{"formula": "subsurface F_i in Ru(10-10)", "case": "F coverage 10.1 atoms/nm² (7 per cell), most weakly bound atom at its most stable site 2.15–4.3 Å below the surface, the rest staying adsorbed", "xc": "r²SCAN+rVV10 on rescaled rev-vdW-DF2 geometries", "remark": "the same calculation in rev-vdW-DF2 missed its lab check on pure metals", "energy relative to adsorbed F [eV]": 5.82}
{"formula": "cyclo[CCHCHCHCH]* dissociation to cyclo[CCCHCHCH]* + H* over the Sc/Si-terminated (010) surface of ScSi (indexed with c < a < b)", "xc": "r²SCAN+rVV10//rev-vdW-DF2", "remark": "not checked against measurements", "surface reaction energy ΔE, each adsorbate in its own cell [eV]": 0.09}
{"formula": "ferroelectric LiNbO3", "sg": "R3c", "case": "Si atom occupying an O lattice site", "xc": "DD-RSH-CAM", "charge-state transition level (2-/-) under the CBM [eV]": 0.33}
{"formula": "out-diffusion of N toward the Mo/Si-terminated t-MoSi2(110) surface", "case": "most weakly bound atom of a 9.3 atoms/nm² N adlayer (5 per cell), the rest remaining adsorbed, from its most stable site at a depth of 2.15–4.3 Å to its most stable subsurface site within 2.15 Å of the surface", "xc": "r²SCAN+rVV10 + harmonic transition-state theory on rescaled rev-vdW-DF2 geometries and vibrations", "remark": "not checked against measurements; the layer reconstructs the surface, and other reconstructions may be lower", "base-10 logarithm of the rate constant in s⁻¹ at 200 °C": 4.5, "base-10 logarithm of the rate constant in s⁻¹ at 300 °C": 6.0, "base-10 logarithm of the rate constant in s⁻¹ at 400 °C": 7.1}
{"formula": "zinc-blende InP", "sg": "F-43m", "case": "Si–C defect pair (Si_In–C_P), ground-state configuration in each charge state", "xc": "r2SCAN", "V_rel (q = 0) [Å³]": -42.3, "dE_f/dε for biaxial strain in the (001) plane, tension positive, q = 0 [meV/%]": 164, "dE_f/dε for uniaxial stress ∥ [110] (ε > 0 in tension, q = 0, min. over orientations) [meV/%]": 72, "maximum ∂E_form/∂ε over orientations, uniaxial tension along [110] with lateral relaxation, charge state 0 [meV/%]": 91}
{"formula": "amorphous HfO2 on amorphous InGaZnO4", "case": "O atom (bonded to 3 Hf at 2.00 to 2.28 Å; 2.4 Å from the defect's centre; 4.5 Å into the amorphous HfO2 from the interface) at an O vacancy (charge +2; 3.7 Å into the amorphous HfO2 from the interface) in a stack", "xc": "HSE06 ΔSCF", "remark": "atoms' shifts narrowly missed their lab check; one small model of the interface; includes a wider rearrangement of the stack", "ΔE_B(O 1s) relative to the same atom in the defect-free system [eV]": 0.71}
{"formula": "GaN(10-10) with all top-layer Ga and N atoms singly terminated by NH2 and H, respectively", "case": "etch step *NH + HBr(g) → Br (held as an anion, near the surface but with no covalent bond to it) + *NH-H (HBr splitting its H-Br bond), supercell cross-section 0.99 nm²", "xc": "rev-vdW-DF2//r²SCAN+rVV10", "remark": "not checked against measurements; a barrierless path may exist; a higher saddle may lie on the way; a lower path may exist; the saddle covers only a later part of the step; the saddle covers only part of the step; the saddle may be that of another motion", "reverse barrier from an intermediate [eV]": 2.15}
{"formula": "reactant complex of the gas-phase reaction Ru(C2H5)Cp(CO)2 + SiCl(OSiH3)3 → Ru(C2H5)Cl(CO)2 + Si(OSiH3)3(cyclo[CHCHCHCHCH])", "case": "singlet; second reactant: a molecular model of a chloride; surface modeled: silica", "xc": "r²SCAN-D4//ωB97X-D3(BJ)", "remark": "not checked against measurements", "enthalpy change from the free reactants at 298 K [kJ/mol]": -21.4}